First-principles data

Within r2SCAN-D4//ωB97X-D3(BJ), the pre-reaction complex of the gas-phase protolysis MoF5 + HCl → MoClF4 + HF (multiplicity: doublet) (remark: not checked against measurements) is found to have a H_rel (298 K, separated reactants as zero) of -27.4 kJ/mol.
Within PW6B95-D3(BJ)//ωB97X-D3(BJ), the reactant complex of the gas-phase insertion SiH(CH3)3 + SiH2 → CH3Si(CH3)2SiH3 (singlet) (remark: not checked against measurements) is found to have a H_rel (298 K, separated reactants as zero) of -77.6 kJ/mol.
Within ωB97M-V//ωB97X-D3(BJ), the reactant-complex minimum on the gas-phase potential energy surface for WCl5 + SiF(OH)(OSiH3)2 → W(OSiF(OSiH3)2)Cl4 + HCl (doublet; second reactant: a molecular model of a silanol beside a fluoride; surface modeled: silica) (remark: not checked against measurements; strong spin-orbit coupling is left out) is found to have a H_rel (298 K, separated reactants as zero) of -80.4 kJ/mol.
the reactant complex of the gas-phase reaction HfCpCl3 + SiF(OSiH3)3 → HfCl3F + Si(OSiH3)3(cyclo[CHCHCHCHCH]) (singlet; second reactant: a molecular model of a fluoride; surface modeled: silica) was studied in r2SCAN-D4//ωB97X-D3(BJ) (remark: not checked against measurements), where its H_rel (298 K, separated reactants as zero) equals -27.0 kJ/mol.
the pre-reaction complex of the gas-phase protolysis TiBr4 + HCOOH → Ti(HCOO)Br3 + HBr (spin singlet) was studied in PBE0-D3(BJ)//ωB97X-D3(BJ) (remark: not checked against measurements), where its H_rel (298 K, separated reactants as zero) equals -34.7 kJ/mol.
Within PW6B95-D3(BJ)//ωB97X-D3(BJ), the product complex of the gas-phase protolysis Ru(EtCp)(dmpd) + N2H4 → Ru(NH2NH)(dmpd) + EtCpH (singlet; EtCpH: 1-ethylcyclopentadiene, dmpd: 2,4-dimethylpentadienyl) (remark: not checked against measurements) is found to have a H_rel (298 K, separated reactants as zero) of 98.0 kJ/mol.
the reactant complex of the gas-phase oxygen transfer Ru(PhEt) + N2O → RuO(PhEt) + N2 (triplet; PhEt: ethylbenzene) was studied in PW6B95-D3(BJ)//ωB97X-D3(BJ) (ωB97X-V for some structures) (remark: not checked against measurements), where its H_rel (298 K, separated reactants as zero) equals -72.7 kJ/mol.
Within PBE0-D3(BJ)//ωB97X-D3(BJ), the reactant complex of the gas-phase oxidative addition Ru(tmm)(CO)2 + CH3CH2I → Ru(C2H5)(tmm)I(CO)2 (singlet; tmm: trimethylenemethane) (remark: not checked against measurements) is found to have a H_rel (298 K, separated reactants as zero) of -105.4 kJ/mol.
Within r2SCAN-D4//ωB97X-D3(BJ), the entrance-channel complex of the gas-phase SiCl3(CH2CH2CH3) + Si(O)(OSiH3)3 → SiCl3(CHCH2CH3) + Si(OH)(OSiH3)3 reaction (doublet; second reactant: a molecular model of a non-bridging oxygen, which is an Si-O radical; surface modeled: silica) (remark: not checked against measurements) is found to have a H_rel (298 K, separated reactants as zero) of -24.9 kJ/mol.
Within r2SCAN-D4//ωB97X-D3(BJ), the pre-reactive complex for gas-phase ligand exchange between YCl3 and Si2H6 to form YHCl2 and SiH3SiH2Cl (spin singlet) (remark: not checked against measurements) is found to have a H_rel (298 K, separated reactants as zero) of -46.7 kJ/mol.
Within PBE0-D3(BJ)//ωB97X-D3(BJ), the encounter complex of MoCl4 and N2H4 en route to the oxidative-addition product Mo(NH2)2Cl4 in the gas phase (triplet state) (remark: not checked against measurements) is found to have a H_rel (298 K, separated reactants as zero) of -116.5 kJ/mol.
Within r2SCAN-D4//ωB97X-D3(BJ), the exit-channel complex of the gas-phase TaCl5 + Al(CH3)3 → Ta(CH3)Cl4 + Al(CH3)2Cl ligand exchange (spin singlet) (remark: not checked against measurements) is found to have a H_rel (298 K, separated reactants as zero) of -113.3 kJ/mol.
the product complex of the gas-phase abstraction Ru(C2H5)Cp(CO)2 + OH → Ru(CH3CH)Cp(CO)2 + H2O (multiplicity: doublet) was studied in PBE0-D3(BJ)//ωB97X-D3(BJ) (remark: not checked against measurements), where its H_rel (298 K, separated reactants as zero) equals -115.4 kJ/mol.
Within r2SCAN-D4//ωB97X-D3(BJ), the reactant complex of the gas-phase protolysis Rh(acac)(cod) + HCOOH → Rh(HCOO)(cod) + Hacac (singlet; Hacac: acetylacetone (enol), acac: acetylacetonate, cod: 1,5-cyclooctadiene) (remark: not checked against measurements) is found to have a H_rel (298 K, separated reactants as zero) of -40.8 kJ/mol.
Within PW6B95-D3(BJ)//ωB97X-D3(BJ), the reactant complex of the gas-phase ligand exchange Ir(acac)(cod) + AlH3 → IrH(cod) + AlH2(acac) (singlet; acac: acetylacetonate, cod: 1,5-cyclooctadiene) (remark: not checked against measurements) is found to have a H_rel (298 K, separated reactants as zero) of -81.0 kJ/mol.
Within PBE0-D3(BJ)//ωB97X-D3(BJ) (ωB97X-V for some structures), the reactant complex of the gas-phase ligand exchange Mo(N(CH3)2)4 + Al(CH3)2Cl → Mo(N(CH3)2)3Cl + Al(N(CH3)2)(CH3)2 (spin singlet) (remark: not checked against measurements) is found to have a H_rel (298 K, separated reactants as zero) of -122.5 kJ/mol.
the ZrCl4···SiF2 reactant complex on the gas-phase insertion pathway to Zr(SiClF2)Cl3 (spin singlet) was studied in PW6B95-D3(BJ)//ωB97X-D3(BJ) (remark: not checked against measurements), where its H_rel (298 K, separated reactants as zero) equals -37.0 kJ/mol.
the pre-reactive complex for gas-phase ligand exchange between Al(C2H5)3 and SiH2Cl2 to form Al(C2H5)2Cl and SiH2ClCH2CH3 (spin singlet) was studied in ωB97M-V//ωB97X-D3(BJ) (remark: not checked against measurements), where its H_rel (298 K, separated reactants as zero) equals -27.6 kJ/mol.
Within ωB97M-V//ωB97X-D3(BJ), the entrance-channel complex of the gas-phase SiCl3(CH2CH2CH3) + Si(O)(OSiH3)3 → SiCl3(CH2CHCH3) + Si(OH)(OSiH3)3 reaction (doublet; second reactant: a molecular model of a non-bridging oxygen, which is an Si-O radical; surface modeled: silica) (remark: not checked against measurements) is found to have a H_rel (298 K, separated reactants as zero) of -26.7 kJ/mol.
an intermediate of the gas-phase ligand exchange Cu(Me-amd) + AlCl3 → CuCl + Al(Me-amd)Cl2 (singlet, with both the old and the new bonds; Me-amd: N,N'-dimethylacetamidinate) was studied in PW6B95-D3(BJ)//ωB97X-D3(BJ) (remark: not checked against measurements), where its H_rel (298 K, separated reactants as zero) equals -300.2 kJ/mol.
Within PBE0-D3(BJ)//ωB97X-D3(BJ), an intermediate of the gas-phase ligand exchange NiCp2 + Al(CH3)3 → Ni(CH3)Cp + Al(CH3)2Cp (spin multiplicity 3, containing both old and new bonds) (remark: not checked against measurements) is found to have a H_rel (298 K, separated reactants as zero) of 3.8 kJ/mol.
Within ωB97M-V//ωB97X-D3(BJ), an intermediate of the gas-phase silylation Pt(CH3)2(cod) + Si2H6 → Pt(SiH3)(CH3)(cod) + SiH3CH3 (singlet, whose only reacting bonds are the old Pt-C and the new Pt-Si; cod: 1,5-cyclooctadiene) (remark: not checked against measurements) is found to have a H_rel (298 K, separated reactants as zero) of -49.9 kJ/mol.
an intermediate in the insertion TiBr4(g) + SiH2(g) → Ti(SiH2Br)Br3(g) (off-pathway species, S = 0, with both reactant-side and product-side bonds) was studied in PBE0-D3(BJ)//ωB97X-D3(BJ) (remark: not checked against measurements), where its H_rel (298 K, separated reactants as zero) equals -132.7 kJ/mol.
Within PBE0-D3(BJ)//ωB97X-D3(BJ), the product complex for the gas-phase protonolysis reaction Pt(CH2CHCH2)2 + HCOOH → Pt(CH2CHCH2)(HCOO) + CH3CHCH2 (spin singlet) (remark: not checked against measurements) is found to have a H_rel (298 K, separated reactants as zero) of -56.6 kJ/mol.